Computed values

Compound, System, Method, Remark, O K-edge XANES onset energy at σ = 0.25 Mb [eV], Normalized first moment of the O K-edge XAS spectrum over 528–548 eV [eV], O K-edge absorption peak energy (single peak) [eV]
"a-InGaZnO4 (low density, 5.24 g/cc)", "O atom (of a hydroxyl; neighbours Ga at 1.88 Å (which has 4 O), In at 2.17 Å (5 O); H at 0.977 Å; 0.98 Å from the defect) at interstitial H (charge +1; as a hydroxyl; nearest metals Ga at 2.3 Å, Zn at 2.5 Å, In at 2.6 Å, Ga at 2.8 Å and Zn at 3.4 Å), broadening of 1 eV, energy axis shifted so the ZnO peak matches experiment", r2SCAN with half a core hole, such values missed their lab check; a learned potential made the glass; includes a lasting rearrangement of the glass, 533.73, 540.15, 539.4